DFT-PBEsol run on Ti₇TaSi₈ in Pmmm, orthorhombic finished: volumetric mass density = 5.356 g/cm3, mean distance to the closest neighbouring atom = 2.603 angstrom, unit-cell parameter a = 3.581 angstrom, cell parameter along the b axis = 7.578 angstrom, c = 8.462 angstrom, average nearest-neighbor distance at the 12-coordinate Ta site = 2.761 angstrom
DFT-PBEsol run on Sr2MnReO6 in Fm-3m (remark: doubtful) finished: volumetric mass density = 7.218 g/cm3, mean distance to the closest neighbouring atom = 2.105 angstrom, unit-cell parameter a = 7.783 angstrom, average nearest-neighbor distance at the 6-coordinate Mn site = 1.950 angstrom
DFT-PBEsol run on ScAlGaN3 in Cm finished: volumetric mass density = 4.249 g/cm3, mean distance to the closest neighbouring atom = 1.933 angstrom, unit-cell parameter a = 11.84 angstrom, cell parameter along the b axis = 3.261 angstrom, c = 7.654 angstrom, interaxial angle β in the conventional cell = 103.7 deg
DFT-r2SCAN run on HfGeO₄ in P4̄m2, tetragonal finished: volumetric mass density = 8.329 g/cm3, mean distance to the closest neighbouring atom = 1.931 angstrom, unit-cell parameter a = 3.414 angstrom, c = 5.391 angstrom, average nearest-neighbor distance at the 4-coordinate Ge site = 1.902 angstrom